Q: What does LDA give for La2STeH2 (P-3m1)?
A: The E_form is -1.6 eV/atom.

Q: What does PBEsol give for CrFe5Al4 (P4/mmm) (+2.25% axial strain in the [001] direction)?
A: The average strain perpendicular to the loading direction is -0.707 %.

Task: estimate the rVV10 result for C10H6Te2 (P-1).
Answer: m_e* 1.60 m₀

Task: estimate the HSE06 result for ZnCN2 (zinc carbodiimide) (R-3m) (-1% axial strain in the [1-100] direction).
Answer: calculated minimum vertical band gap 4.789 eV

Task: estimate the TM result for V5B6 (Cmmm).
Answer: calculated energy gap 0.0 eV

Q: What does r2SCAN give for Pb2CdSnTe4 (F222)?
A: The calculated energy gap is 0.0 eV.

Q: What does CHGNet 0.3.0 (machine-learned potential) give for V5Mo3 (P4/mmm) (+1.2% axial strain in the [001] direction)?
A: The strain energy E_s is 0.723 meV/atom and the applied uniaxial stress (σ > 0 for tension) is 1.331 GPa.

Task: estimate the PBEsol+DMFT result for Fe5Si (P4/mmm).
Answer: largest lasting magnetic moment of any d shell in the paramagnetic regime 2.186 μ_B and instantaneous d-shell moment (maximum over sites) 2.545 μ_B

Task: estimate the N12 result for Al7PSb6 (I-4m2) (+1.5% uniaxial strain along [100], other dimensions held).
Answer: strain energy E_s 2.007 meV/atom and applied uniaxial stress (σ > 0 for tension) 1.601 GPa

Q: What does r2SCAN give for Ti3Se5 (C2/c) (+2.4% axial strain in the [010] direction)?
A: The cell length a is 12.17 Å, the unit-cell edge length b is 6.386 Å, the unit-cell parameter c is 9.386 Å, the ρ is 5.281 g/cm3, the average nearest-neighbor distance is 2.529 Å and the shortest Se–neighbor distance in the first coordination shell is 2.509 Å.

Task: estimate the r²SCAN+SOC result for Ti3Mo5 (P4/mmm) ((110)-plane biaxial strain: -2.4%).
Answer: DOS near E_F (about ±0.2 eV) 1.014 states/eV per atom, strain energy E_s 13.70 meV/atom and mean in-plane stress (negative in compression) -6.083 GPa

Task: estimate the MN12-SX result for Bi2S3 (P31c) (+1.6% biaxial strain in the (0001) plane, other dimensions held).
Answer: calculated energy gap 1.8 eV
Experimentally, unstrained Bi2S3 (Pnma) has a band gap of 1.3 eV (direct).

Q: What does r²SCAN+rVV10 give for PbSnSe2 (Amm2) (+1% axial strain in the [010] direction)?
A: The strain energy E_s is 0.490 meV/atom and the applied uniaxial stress (σ > 0 for tension) is 0.598 GPa.

Q: What does PBEsol give for SrCa3Au4 (P3m1)?
A: The E_form is -0.5 eV/atom.

Task: estimate the PET-OMAD-S (machine-learned potential) result for YGaN2 (P3m1).
Answer: E_form -1.0 eV/atom

Q: What does HSE06 give for ordered Pt2CuIn0.5Ga0.5 (I4/mmm)?
A: The DOS near E_F (about ±0.2 eV) is 0.191 states/eV per atom.

Task: estimate the PBEsol+DMFT result for TiMn2Fe5 (I4/mmm).
Answer: largest lasting magnetic moment of any d shell in the paramagnetic regime 2.978 μ_B and instantaneous d-shell moment (maximum over sites) 3.321 μ_B

Task: estimate the HSE06 result for H4NiO2I2 (Pmna) (2.5 GPa).
Answer: calculated energy gap 2.1 eV

Q: What does PET-OMat-S (machine-learned potential) give for Hf2Ni3CuGa2 (P3m1)?
A: The elastic constant C44 is 58.44 GPa, the Poisson's ratio (Voigt–Reuss–Hill average) is 0.317, the longitudinal acoustic velocity (polycrystalline average) is 4.683 km s⁻¹, the transverse acoustic velocity v_T in polycrystalline form is 2.425 km s⁻¹ and the elastic-constant Debye temperature T_D is 330.4 K.

Task: estimate the HSE06@PBE result for PbGe3O8 (C2/m) (+0.8% axial strain in the [010] direction).
Answer: calculated minimum vertical band gap 1.999 eV

Q: What does SevenNet-0+D3(BJ) (machine-learned potential) give for Ag2MnWO6 (R3)?
A: The elastic constant C44 is 4.37 GPa and the Poisson's ratio (Voigt–Reuss–Hill average) is 0.427.

Q: What does r2SCAN give for Ta3Nb4C2N5 (R3m) (4 GPa)?
A: The DOS near E_F (about ±0.4 eV) is 0.362 states/eV per atom.

Q: What does HSE06 give for SrB2PbSe6 (R-3)?
A: The calculated energy gap is 0.4 eV.

Q: What does HSEsol give for C3S8 (P-1)?
A: The m_e* is 1.87 m₀.

Task: estimate the HSE12 result for OsCl2F6 (R-3).
Answer: net magnetization 0.2 μB per atom

Task: estimate the PBEsol+D3 result for K2SnAs2 (Ibam) (remark: doubtful: it includes the strain energy of another functional's geometry).
Answer: E_form -0.4 eV/atom

Task: estimate the r2SCAN result for AuZnGa2 (Cmcm).
Answer: atomic volume 17 Å³/atom

Task: estimate the PBEsol result for Ti2Ta5 (I4/mmm) ((100)-plane biaxial strain: -2.4%).
Answer: atomic volume 17 Å³/atom

Q: What does AM05 give for CsRbCdNiF6 (F-43m) (AFM stacking of FM (001) layers)?
A: The maximum site-projected spin moment is 1.634 μ_B.

Q: What does HSE06 give for K2AgAuCl5F (Fmm2)?
A: The calculated minimum vertical band gap is 1.794 eV.

Q: What does HSE06 give for SrMg2Hg6 (Immm) (+1.2% biaxial strain in the (001) plane)?
A: The atomic volume is 26 Å³/atom.

Task: estimate the MS-PBEl result for AmCl3 (americium trichloride) (P63/m).
Answer: maximum site-projected spin moment 6.110 μ_B